Calculated properties

We ran PBE0-D3(BJ)//ωB97X-D3(BJ) on gaseous SeI3 (name: selenium triiodide) (remark: not checked against measurements) and found that its IE_v is 8.14 eV, its adiabatic ionisation potential (AIP) is 7.65 eV and its adiabatic electron affinity (AEA) is 3.68 eV. When gaseous MnH2 (name: manganese dihydride) is calculated with CCSD(T)//ωB97X-D3(BJ) (remark: not checked against measurements), the IE_v is 9.76 eV and the adiabatic ionization energy (rearranged cation) is 8.64 eV.